Computed values

the gas-phase insertion TiI4 + GeH2 → Ti(GeH2I)I3 / transition-state theory with Eckart tunneling on ωB97M-V//ωB97X-D3(BJ) (remark: this method missed its lab check on rates; in ωB97M-V at 300 °C it's limited by collisions, so only an upper bound; overstated, as the saddle lies below the reactants; may be far slower at low pressure) / log10 of the fraction of collisions leading to reaction at 100 °C (high-pressure limit) 0.0 / log10 of the fraction of collisions leading to reaction at 200 °C (high-pressure limit) 0.0 / log10 of the fraction of collisions leading to reaction at 300 °C (high-pressure limit) 0.0 / log10 of the fraction of collisions leading to reaction at 400 °C (high-pressure limit) 0.0
gas-phase proton-transfer reaction SiH2I2 + CH3CH(CH3)OH → SiHI2OCH(CH3)2 + H2 / transition-state theory with Eckart tunneling on ωB97M-V//ωB97X-D3(BJ) (remark: this method missed its lab check on rates) / log10 of the fraction of collisions leading to reaction at 100 °C (high-pressure limit) -20.5 / log10 of the fraction of collisions leading to reaction at 200 °C (high-pressure limit) -17.7 / log10 of the fraction of collisions leading to reaction at 300 °C (high-pressure limit) -15.7 / log10 of the fraction of collisions leading to reaction at 400 °C (high-pressure limit) -14.4
vapor-phase conversion of NiCl2 into Ni(NH2)2Cl2 via N2H4 oxidative addition / transition-state theory with Eckart tunneling on ωB97M-V//ωB97X-D3(BJ) (remark: this method missed its lab check on rates; spin-contaminated; needs a change of spin, so may be far slower; may be far slower at low pressure; the pair may be trapped as a complex) / log10 of the per-collision reaction efficiency for the triplet channel at 100 °C in the high-pressure limit -16.9 / log10 of the per-collision reaction efficiency for the triplet channel at 200 °C in the high-pressure limit -14.0 / log10 of the per-collision reaction efficiency for the triplet channel at 300 °C in the high-pressure limit -12.1 / log10 of the per-collision reaction efficiency for the triplet channel at 400 °C in the high-pressure limit -10.7
gas-phase reaction Ru(dmpd)2 + Si(OH)(NH2)3 → Ru(OSi(NH2)3)(dmpd) + Hdmpd, second reactant: a molecular model of a silanol on nitride; surface modeled: silicon nitride; Hdmpd: 2,4-dimethyl-1,3-pentadiene, dmpd: 2,4-dimethylpentadienyl / transition-state theory with Eckart tunneling on ωB97M-V//ωB97X-D3(BJ) (remark: not checked against measurements) / log10 of the fraction of collisions leading to reaction at 100 °C (high-pressure limit) -15.9 / log10 of the fraction of collisions leading to reaction at 200 °C (high-pressure limit) -14.0 / log10 of the fraction of collisions leading to reaction at 300 °C (high-pressure limit) -12.8 / log10 of the fraction of collisions leading to reaction at 400 °C (high-pressure limit) -11.9
gas-phase Nb(N(CH3)2)5 + H -> Nb(CH3NCH2)(N(CH3)2)4 + H2 / transition-state theory with Eckart tunneling on ωB97M-V//ωB97X-D3(BJ) (remark: not checked against measurements) / log10 of the fraction of collisions leading to reaction at 100 °C (high-pressure limit) -3.5 / log10 of the fraction of collisions leading to reaction at 200 °C (high-pressure limit) -3.2 / log10 of the fraction of collisions leading to reaction at 300 °C (high-pressure limit) -3.0 / log10 of the fraction of collisions leading to reaction at 400 °C (high-pressure limit) -2.8
gas-phase proton-transfer reaction MoOClI3 + HI → MoOI4 + HCl / transition-state theory with Eckart tunneling on ωB97M-V//ωB97X-D3(BJ) (remark: this method missed its lab check on rates; part of the path wasn't followed, so the barrier may be higher) / log10 of the fraction of collisions leading to reaction at 100 °C (high-pressure limit) -10.9 / log10 of the fraction of collisions leading to reaction at 200 °C (high-pressure limit) -9.6 / log10 of the fraction of collisions leading to reaction at 300 °C (high-pressure limit) -8.8 / log10 of the fraction of collisions leading to reaction at 400 °C (high-pressure limit) -8.1
gas-phase conversion of ScCl3 to Sc(SiCl3)Cl2 via silylation by Si2Cl6 with release of SiCl4 / transition-state theory with Eckart tunneling on ωB97M-V//ωB97X-D3(BJ) (remark: not checked against measurements) / log10 of the fraction of collisions leading to reaction at 100 °C (high-pressure limit) -15.8 / log10 of the fraction of collisions leading to reaction at 200 °C (high-pressure limit) -13.7 / log10 of the fraction of collisions leading to reaction at 300 °C (high-pressure limit) -12.4 / log10 of the fraction of collisions leading to reaction at 400 °C (high-pressure limit) -11.4
exchange reaction Rh(CH2CHCH2)3(g) + TiCl4(g) → Rh(CH2CHCH2)2Cl(g) + Ti(CH2CHCH2)Cl3(g) / transition-state theory with Eckart tunneling on ωB97M-V//ωB97X-D3(BJ) (remark: not checked against measurements; part of the path wasn't followed, so the barrier may be higher; a lower saddle may exist) / log10 of the fraction of collisions leading to reaction at 100 °C (high-pressure limit) -14.1 / log10 of the fraction of collisions leading to reaction at 200 °C (high-pressure limit) -12.5 / log10 of the fraction of collisions leading to reaction at 300 °C (high-pressure limit) -11.5 / log10 of the fraction of collisions leading to reaction at 400 °C (high-pressure limit) -10.7
HfCl4 + (CH3)3CNH2 → Hf((CH3)3CNH)Cl3 + HCl (protonolysis, gas phase) / transition-state theory with Eckart tunneling on ωB97M-V//ωB97X-D3(BJ) (remark: this method missed its lab check on rates) / log10 of the fraction of collisions leading to reaction at 100 °C (high-pressure limit) -12.6 / log10 of the fraction of collisions leading to reaction at 200 °C (high-pressure limit) -11.1 / log10 of the fraction of collisions leading to reaction at 300 °C (high-pressure limit) -10.1 / log10 of the fraction of collisions leading to reaction at 400 °C (high-pressure limit) -9.4